DFT results

* Rh(111)/Si-terminated 3C-SiC(111) coincidence interface containing S, substituting for Rh 2.6 Å from the interface plane, one solute atom per 0.75 nm², matched at 4:3 surface cells, rotated by 30°, SiC strained by 0.7% and 0.7%: DFT (r2SCAN) (remark: not checked against measurements; an idealized interface, with no sites tried inside the SiC) segregation energy from a substitutional site in bulk Rh (negative if bound) -0.72 eV
* a-InGaZnO (In:Ga:Zn = 1:1:4), Zn atom (bonded to 4 O; 2.43 Å from the defect) at an O vacancy holding one H (charge -1; as H on metal; the missing O was bonded to 1 In, 1 Ga and 2 Zn; nearest metals Zn at 1.6 Å, In at 1.6 Å, Zn at 2.1 Å, Zn at 2.4 Å and Ga at 2.9 Å): LAK on r2SCAN geometries (remark: such values missed their lab check; a learned potential made the glass; it may ionize in a larger cell; metals trap two of the electrons, and in HSE06 such forms are almost never as stable as charge +1) quadrupole coupling C_Q of ⁶⁷Zn 32.2 MHz
* gas-phase reaction CH3C(CH3)NC(CH3)O → CH3C(CH3)N + CH3CO: a collision-limit estimate on PBE0-D3(BJ) with Lindemann falloff (remark: not checked against measurements) log10 of an upper bound on the rate constant in s⁻¹ (300 °C, in 100 Pa of N2) -9.6
* a-InGaZnO (In:Ga:Zn = 5:1:3), O atom (bonded to 2 In, 1 Ga and 1 Zn; 2.79 Å from the defect) at interstitial H (charge -1; as a hydroxyl; nearest metals Zn at 2.4 Å, Zn at 2.4 Å, In at 2.7 Å, In at 2.7 Å and Ga at 2.7 Å): DFT (r2SCAN) (remark: such values missed their lab check; a learned potential made the glass; it may ionize in a larger cell; metals trap two of the electrons, and in HSE06 such forms are almost never as stable as charge +1; the sign means little, as η is near 1) quadrupole coupling C_Q of ¹⁷O -1.50 MHz, field-gradient asymmetry η 0.96
* interstitial O at the (114)[1-10] symmetric tilt grain boundary in C11b MoSi2, most stable interstitial site, one solute atom per 0.81 nm²: DFT (r2SCAN) (remark: not checked against measurements) segregation energy from an interstitial site in bulk MoSi2 (negative if bound) -2.86 eV
* w-AlN, Cl(N) center, charge -1, spin 1/2, about Cs symmetry, nucleus: N with 4 Al at 1.88 to 1.99 Å, 1.99 Å from the atom with the most spin, mean of 2 alike: PBEsol on HSE06 geometries isotropic ¹⁴N hyperfine coupling a 11.5 MHz, axial ¹⁴N hyperfine coupling b (A∥ = a + 2b) 0.90 MHz, quadrupole coupling eQVzz/h of ¹⁴N -0.34 MHz, net spin on the atom (in its Voronoi cell) 0.026 electrons
* amorphous InZnO_x (In/Zn = 1/1), Zn atom (bonded to 5 O at 2.04 to 2.15 Å), defect-free, quenched sample 3: HSE06 on r2SCAN geometries (remark: such values missed their lab check; a learned potential made the glass) quadrupole coupling C_Q of ⁶⁷Zn 14.9 MHz
* I-loss channel forming NiH⁻ in DEA to gaseous NiHI: B2GP-PLYP-D3(BJ)//ωB97X-D3(BJ) (remark: not checked against measurements; a ground state's spin is unsure) thermochemical threshold energy at 0 K 2.20 eV
* periclase (MgO), vacancy-mediated fluorine diffusion on the oxygen sublattice, path: the lowest for long-range travel, charge +1: DFT (r2SCAN) (remark: a rival form or path lies close; a doubtful electronic state; not checked against measurements) lowest principal value of the saddle's elastic dipole less the ground state's orientation average (positive if it expands the crystal) 6.9 eV, middle principal value of the saddle's elastic dipole less the ground state's orientation average (positive if it expands the crystal) 9.7 eV, highest principal value of the saddle's elastic dipole less the ground state's orientation average (positive if it expands the crystal) 15.6 eV
* (102) twin in MnP-type NiSi: RPBE (remark: not checked against measurements) grain boundary energy 0.547 J/m²
* monoclinic (P21/c) Hf0.5Zr0.5O2 with Pb on 6.25% of the cation sites and compensating vacancies on 3.12% of the O sites, stress-free, one quasi-random Hf15Zr15Pb2O62 cell: r2SCAN+rVV10 monoclinic angle 98.5 degrees, volume per cation site 34.73 Å³
* Al-terminated θ-CuAl2(110) / CsCl-type RhAl(110) junction, listed from the bottom up, matched at 5:8 surface cells, strained by up to 0.4%, each crystal's close-packed rows turned from the last one's by 22°: LAK + Landauer transport (remark: the same calculation in r2SCAN missed its lab check on sharp joins of pure metals; an idealized interface) specific resistance 2.95 fΩ m², mean electron reflection probability (incident from the lower CuAl2) 76.3 %, mean electron reflection probability (incident from the upper RhAl) 46.7 %, Landauer conductance per area 0.2084 ×10¹⁵ S/m²
* the aqueous cleavage of the Si-O bond of Si(OSiH3)(OH)2-OSiH3 (a cluster model of SiO2) by water (helped by HF), 3 further explicit waters, etchant at 1 mol/L, associative path: ωB97M-V/SMD//B3LYP-D4 (remark: this method missed its lab check) electronic energy of the reactant complex relative to the separated reactants -43.2 kJ/mol, electronic energy of the first transition state relative to the separated reactants (Si-O forms) -8.1 kJ/mol, electronic energy of the first intermediate relative to the separated reactants (adduct) -15.4 kJ/mol, electronic energy of the second transition state relative to the separated reactants (3 H transfers) 18.0 kJ/mol, electronic energy of the second intermediate relative to the separated reactants (adduct) 5.8 kJ/mol, electronic energy of the third intermediate relative to the separated reactants (adduct) 9.3 kJ/mol
* pristine NiAl (110) facet, surface Al atom (bonded to 6 Ni and 2 Al, and to F of the adsorbate; 0.2 Å above the adsorbate-free surface's top heavy atom; one of 2 alike) beside intact adsorbed TaF5, coverage 1.08 per nm²: r2SCAN on r2SCAN+rVV10 geometries Bader charge of Al (ground state) 1.87 e, Bader charge of Al (with the core hole, counting its charge) 0.53 e
* a-InGaZnO (In:Ga:Zn = 3:2:1), In atom (neighbours O at 2.01, 2.06, 2.11 and 2.15 Å; nearest metal Ga at 3.27 Å; 3.5 Å from the defect) at interstitial H (charge +1; as a hydroxyl; nearest metals Ga at 2.4 Å, Ga at 2.7 Å, In at 2.8 Å, Ga at 3.1 Å and Ga at 3.4 Å): LAK on r2SCAN geometries (remark: such values missed their lab check, which had only other elements; a learned potential made the glass) quadrupole coupling C_Q of ¹¹⁵In -343 MHz, field-gradient asymmetry η 0.47
* adsorbed MoF6 on Mo(110) with preadsorbed F at 7.1 atoms/nm², 1.12 nm² cell: r2SCAN+rVV10//rev-vdW-DF2 (remark: the same calculation in rev-vdW-DF2 missed its lab check on clean surfaces; the layer rearranges into a higher form than its reference, and a lower one may exist; an adsorbed state may be short-lived) adsorption energy (negative if bound) -2.93 eV, change in adsorption energy from the clean surface (positive if weaker) 0.44 eV
* bare W(110), reaction HfCl4 → HfCl3* + Cl* at a full inhibitor layer of 2,2,6,6-tetramethyl-3,5-heptanedione (enol) (bound by Hthd → C11H19O2* + ½ H2; 1.3 per nm²), less one molecule per cell,, 1.48 nm² cell, gas at 10 Pa: transition-state theory on r2SCAN+rVV10 (remark: not checked against measurements; with estimated vibrations) Arrhenius activation energy of the reaction from the adsorbed state (250 °C) 0.29 eV, log10 of the prefactor of the reaction from the adsorbed state in s⁻¹ (250 °C) 13.1, log10 of the rate constant of the reaction from the adsorbed state in s⁻¹ (250 °C) 10.3, log10 of the reverse rate constant in s⁻¹ (250 °C) 11.1, log10 of the forward rate per site in s⁻¹, ignoring the reverse reaction (250 °C) 4.1
* thermal ALD of CoSi2 on Si-terminated CoSi2(111) from Co(Me-amd)2, then Si2H6, doses: 10 Pa for 2 s then 100 Pa for 10 s, with 5 s purges, Me-amd: N,N'-dimethylacetamidinate: a mean-field microkinetic model on optB88-vdW//rev-vdW-DF2 (worse than guessing on published processes) (remark: this model missed its lab check; growth from the precursor alone may be false; the precursor already loosens a ligand as it lands; the model has no sink for the precursor's carbon, so any that stays limits growth; no growth of CoSi2, with solid C favoured; that may be false, as this functional puts deposition too far uphill) net Co growth per cycle (100 °C) 0.00 atoms/nm², net Si growth per cycle (100 °C) 0.00 atoms/nm²
* clean C54-TiSi2(001) slab, N atom (bonded to 2 Si and 2 Ti of the surface) of reacted NO (split into N (on Si and Ti) and O (on Si and Ti)), coverage 0.64 per nm²: RPBE ΔSCF on r2SCAN+rVV10 geometries (remark: not checked against measurements; the thin slab distorts; the surface is metastable, as it has a lower form; other products may be lower) core-level N 1s binding-energy shift (relative to N bonded to 3 H in gaseous NH3, after adding the adsorbate-free surface's work function) -5.05 eV
* gaseous Rh(thd)(C2H4)2, thd: 2,2,6,6-tetramethyl-3,5-heptanedionato: PBE0-D3(BJ) Rh-O distance (centre to ligand) 2.028 Å, Rh-C distance (centre to ligand) 2.101 Å, intrinsic atomic orbital charge on the central Rh 0.70 e, Bader charge on the central Rh 0.72 e
* alpha-quartz O2Si in P3_221, trigonal, Pt(i) center, net spin 1 μB at charge -1 and 0 μB at charge -2, in a metastable form at charge -1: HISS (remark: one charge is never the lowest (negative U); such barriers missed their lab check, and real ones can be far lower) classical capture barrier from the configuration-coordinate curves (electron capture at charge -1) 2.15 eV, Marcus capture barrier (electron capture at charge -1) 1.73 eV
* *SiCl2I2 → *SiCl2I + *I on the Co/Si-terminated CoSi(100) facet: harmonic transition-state theory on RPBE//rev-vdW-DF2 (remark: an adsorbed state has a lower form, perhaps behind a barrier) log10 of the forward rate constant in s⁻¹ (200 °C) 11.4, log10 of the forward rate constant in s⁻¹ (300 °C) 11.6, log10 of the forward rate constant in s⁻¹ (400 °C) 11.8
* elementary step Mo(NH2)F3* → MoF3* + NH2* on the Mo/N termination of β-Mo2N(001): rev-vdW-DF2 (remark: this method puts whole depositions too far uphill) reaction energy (each species adsorbed separately) 0.66 eV
* Al-substituted 4H-SiC (P63mc, 2.08% of C atoms replaced, dopant density 1.0×10²¹ cm⁻³), periodic array of neutral dopants, site beside 4 Si (hexagonal), at the undoped r2SCAN lattice, site symmetry 3m, no spin-orbit coupling: TASK on r2SCAN geometries (remark: not checked against measurements; another form is close in energy, and other methods may prefer it; the valence band edge is ill-defined) calculated mean energy of the majority-spin impurity band in the gap (above the valence band edge) 0.90 eV, calculated bottom of the majority-spin impurity band in the gap (above the valence band edge) 0.82 eV, calculated top of the majority-spin impurity band in the gap (above the valence band edge) 1.01 eV, filling of the majority-spin impurity band in the gap 100 %, share on Al of the majority-spin impurity band in the gap 19 %, share on Al's neighbors of the majority-spin impurity band in the gap 29 %